Computed values

| crystal | space group | case | functional | result | experimental value |
|---|---|---|---|---|---|
| hexagonal CeNiAs | P-6m2 | (0001)-oriented surface, Ce termination above NiAs and, on the other side, NiAs termination above Ce | DFT-r2SCAN | mean surface energy 1.58 J/m²; mean tensile surface stress averaged over directions 1.1 N/m | - |
| cubic CaAu5 | F-43m | (111)-oriented surface, half a plane of Au termination above Au and Ca and, on the other side, half a plane of Au termination above 3 Au | DFT-r2SCAN | mean surface energy 0.88 J/m²; mean tensile surface stress averaged over directions 1.3 N/m | - |
| tetragonal Pd5AlGe | P4/mmm | (100)-oriented surface, Pd3Ge termination above Pd2Al and, on the other side, Pd2Al termination above Pd3Ge | DFT-r2SCAN | mean surface energy 1.51 J/m²; mean tensile surface stress averaged over directions 1.4 N/m | - |
| tetragonal LaRh2Ga2 | P4/nmm | (001)-oriented surface, Ga termination above 2 Rh and, on the other side, La termination above Rh | DFT-r2SCAN | mean surface energy 1.45 J/m²; mean tensile surface stress averaged over directions 1.5 N/m | - |
| rhombohedral CaIr3Si7 | R-3c | (0001)-oriented surface, Ca termination above 3 Si and, on the other side, 3 Si termination above Ir3Si | DFT-r2SCAN | mean surface energy 1.69 J/m²; mean tensile surface stress averaged over directions 1.0 N/m | - |
| tetragonal Co3Pt5 | P4/mmm | (001)-oriented surface, Pt termination above Co, Pt and Pt and, on the other side, Pt termination above Co, Pt and Co | DFT-r2SCAN | mean surface energy 1.63 J/m²; mean tensile surface stress averaged over directions 2.0 N/m | - |
| orthorhombic Bi3PdO7 | C2221 | (001)-oriented surface, 2 O termination above BiPd and, on the other side, Bi2O3 termination above 2 O | DFT-r2SCAN | mean surface energy 0.61 J/m²; mean tensile surface stress averaged over directions 1.0 N/m | - |
| tetragonal LaPdGa6 | P4/mmm | (100)-oriented surface, LaPdGa2 termination above 4 Ga and, on the other side, 4 Ga termination above LaPdGa2 | DFT-r2SCAN | mean surface energy 0.92 J/m²; mean tensile surface stress averaged over directions 2.3 N/m | - |
| rhombohedral Mn4Co3 | R-3 | (10-11)-oriented surface, Mn termination above Mn and Co and, on the other side, Mn termination above Co, Mn, Co and Mn | DFT-r2SCAN | mean surface energy 2.46 J/m²; mean tensile surface stress averaged over directions 0.5 N/m | - |
| tetragonal CaAu2Ge2 | I4/mmm | (101)-oriented surface, Ca termination above Au and, on the other side, Au termination above Ge | DFT-r2SCAN | mean surface energy 0.77 J/m²; mean tensile surface stress averaged over directions 1.0 N/m | - |
| Pr3SbO7 | Cmcm | (110) surface, ending in half a plane of O over O | DFT-r2SCAN | mean surface energy 1.11 J/m²; filled surface states above valence top 0.66 eV; empty surface states below conduction bottom 0.38 eV; mean tensile surface stress averaged over directions 1.6 N/m | - |
| hexagonal Tm6CoBi2 | P-62m | (11-20)-oriented surface, Tm termination above 2 Tm and, on the other side, 2 Tm termination above CoBi2 | r²SCAN+rVV10 | mean surface energy 1.15 J/m²; mean tensile surface stress averaged over directions 1.0 N/m | - |
| hexagonal ZrMn6GaSn5 | P-6m2 | (10-11)-oriented surface, GaSn termination above 3 Mn and, on the other side, 2 Sn termination above 2 Mn | DFT-r2SCAN | mean surface energy 1.04 J/m²; mean tensile surface stress averaged over directions 1.0 N/m | - |
| hexagonal Zr6CuTe2 | P-62m | (0001)-oriented surface, Zr3Cu termination above Zr3Te2 and, on the other side, Zr3Te2 termination above Zr3Cu | DFT-r2SCAN | mean surface energy 1.65 J/m²; mean tensile surface stress averaged over directions 1.0 N/m | - |
| tetragonal Be2SnGeP4 | I-4 | (101)-oriented surface, half a plane of P termination above Be | DFT-r2SCAN | mean surface energy 1.17 J/m²; empty surface states below conduction bottom 0.25 eV; mean tensile surface stress averaged over directions 2.1 N/m | - |
| alpha-Si3N4 | P31c | (11-20) surface, ending in half a plane of N over Si | DFT-r2SCAN | mean surface energy 2.67 J/m²; filled surface states above valence top 1.51 eV; empty surface states below conduction bottom 2.68 eV; mean tensile surface stress averaged over directions 1.2 N/m | Si3N4 (phase not stated): mean surface energy 1.8 J/m² (powder, clean, not oxidised) |
| orthorhombic Sr3O2(AsO4) | Cmc21 | (010)-oriented surface, 2 O termination above O, As and 2 Sr and, on the other side, 2 O termination above O, As and 3 Sr | DFT-r2SCAN | mean surface energy 0.83 J/m²; mean tensile surface stress averaged over directions -0.5 N/m | - |
| tetragonal HfVGe | I4/mmm | (103)-oriented surface, V termination above Ge and, on the other side, Ge termination above Hf | DFT-r2SCAN | mean surface energy 2.47 J/m²; mean tensile surface stress averaged over directions 2.0 N/m | - |
| Nb3Sb | Pm-3n | (110) surface, ending in Sb over Nb and, on the other side, ending in Nb over Nb and Nb | DFT-r2SCAN | mean surface energy 2.07 J/m²; mean tensile surface stress averaged over directions 2.8 N/m | - |
| rhombohedral Sr2Rh3Ir | R-3m | (0001)-oriented surface, Ir termination above Sr and, on the other side, Sr termination above 3 Rh | DFT-r2SCAN | mean surface energy 1.37 J/m²; mean tensile surface stress averaged over directions 2.1 N/m | - |
| monoclinic ZnBeSe2 | Cm | (11-3)-oriented surface, Se termination above ZnBeSe and, on the other side, ZnBeSe termination above Se | DFT-r2SCAN | mean surface energy 0.46 J/m²; mean tensile surface stress averaged over directions 0.4 N/m | - |
| hexagonal NiNb3S6 | P6322 | (10-11)-oriented surface, S termination above Nb, S, S, Nb, S and Ni and, on the other side, S termination above Nb, S, S, Nb, S, S, Nb, S and Ni | DFT-r2SCAN | mean surface energy 1.33 J/m²; mean tensile surface stress averaged over directions 0.5 N/m | - |
| tetragonal BeZnGe2As4 | I-42m | (101)-oriented surface, Ge termination above As and, on the other side, As termination above Zn | DFT-r2SCAN | mean surface energy 0.95 J/m²; mean tensile surface stress averaged over directions 1.6 N/m | - |
| tetragonal Sc4Pd3Zn | P4/mmm | (100)-oriented surface, half a plane of Sc termination above Pd3Zn | DFT-r2SCAN | mean surface energy 1.77 J/m²; mean tensile surface stress averaged over directions 0.8 N/m | - |
| hexagonal La3TiBi5 | P63/mcm | (0001)-oriented surface, TiBi (out of TiBi2) termination above La3Bi3 and, on the other side, Bi (out of TiBi2) termination above La3Bi3 | r²SCAN+rVV10 | mean surface energy 0.97 J/m²; mean tensile surface stress averaged over directions 0.4 N/m | - |
| monoclinic CH3CoNa3O7P2 | P21/m | (110)-oriented surface, HO (out of NaHO2) termination above Co and, on the other side, H termination above NaO (out of NaHO2) and O | r²SCAN+rVV10 | mean surface energy 0.50 J/m²; empty surface states below conduction bottom 0.21 eV; mean tensile surface stress averaged over directions 0.5 N/m | - |
| hexagonal LaMgGa | P-62m | (11-21)-oriented surface, MgGa termination above La and, on the other side, 2 Ga termination above 2 La | DFT-r2SCAN | mean surface energy 0.98 J/m²; mean tensile surface stress averaged over directions 0.8 N/m | - |
| rhombohedral Hf2RhAl3 | R-3m | (0001)-oriented surface, 3 Al termination above Hf and, on the other side, Hf termination above Rh | DFT-r2SCAN | mean surface energy 2.15 J/m²; mean tensile surface stress averaged over directions 2.3 N/m | - |
| rhombohedral Pd3CuAl4 | R3 | (10-11)-oriented surface, PdAl termination above PdAl and CuAl and, on the other side, PdAl termination above CuAl | DFT-r2SCAN | mean surface energy 1.57 J/m²; mean tensile surface stress averaged over directions 1.5 N/m | - |
| cubic Cr3Co | Pm-3n | (110)-oriented surface, half a plane of Cr termination above Cr and Co | DFT-r2SCAN | mean surface energy 2.67 J/m²; mean tensile surface stress averaged over directions -0.4 N/m | - |
| ZnIn2SnP4 | I-42m | (001) surface, ending in half a plane of ZnSn over 2 P | DFT-r2SCAN | mean surface energy 0.96 J/m²; filled surface states above valence top 0.19 eV; mean tensile surface stress averaged over directions 1.3 N/m | - |
| tetragonal AgCuCdSiTe4 | I-4 | (001)-oriented surface, half a plane of AgCu termination above 2 Te | r²SCAN+rVV10 | mean surface energy 0.52 J/m²; mean tensile surface stress averaged over directions 0.2 N/m | - |